- a bilayer of HfSSe (S-Hf-Se from the bottom) on HfSe2 with its upper layer shifted 5/12 of the cell's long diagonal from AbC CaB stacking, sites lettered from the bottom, anions in capitals, strained to a common lattice, AbC AbC is at 1/3: r2SCAN+rVV10 (remark: not checked against measurements) relative stacking energy (AbC AbC taken as zero) 11.37 meV per unit cell, interlayer spacing d (between the facing atomic planes) 3.149 Å, potential step (top vacuum minus bottom vacuum) -49.4 mV
- parallel bilayer of CdCl2 with its upper layer shifted 5/12 of the cell's long diagonal from AbC CaB stacking, stacking letters run upward from the bottom, anion sites capitalized, AbC AbC falls at 1/3: r2SCAN+rVV10 (remark: not checked against measurements) relative stacking energy (AbC AbC taken as zero) 7.40 meV per unit cell, interlayer spacing d (between the facing atomic planes) 3.056 Å